At the r²SCAN level, PtTa₆Sb in Pm-3 shows a total DOS at the Fermi energy calculated with SOC of 1.44 per eV per atom.